First-principles data

| Formula | Case | Functional | Remark | Fermi-level-referenced band shift from the defect at cation plane 1 [eV] | Fermi-level-referenced band shift from the defect at cation plane 2 [eV] | Fermi-level-referenced band shift from the defect at cation plane 3 [eV] | Fermi-level-referenced band shift from the defect at cation plane 4 [eV] | Fermi-level-referenced band shift from the defect at cation plane 5 [eV] | Fermi-level-referenced band shift from the defect at cation plane 6 [eV] |
|---|---|---|---|---|---|---|---|---|---|
| a shorted capacitor of polar (Pca21) Hf0.5Zr0.5O2 (111) between Rh(111) electrodes | 6 cation planes thick, ordered alloy, fcc Rh strained to fit the film, abrupt single-domain model, polarization counted from cubic fluorite, polarized from bottom to top, with one O vacancy just under cation plane 6 from the bottom (by its place in the cubic fluorite), on a site that is threefold in the bulk, one per 45 Å², neutral cell, planes counted from the interface that the polarization points away from | r2SCAN+rVV10 | not checked against measurements | -0.12 | -0.24 | -0.39 | -0.49 | -0.58 | 0.00 |